DFT results

HSE06 gives the ordered Mg0.4Cd0.2Zn0.4Te (001) surface (I-4m2) (half a plane of Zn termination above Te and Mg, from the bulk band edges) an electron affinity of 3.45 eV.

HSE06 predicts that the ordered CdTe0.875Se0.125 (210) surface (F-43m) (half a plane of Te termination above Cd, from the bulk band edges) has an electron affinity of 4.83 eV.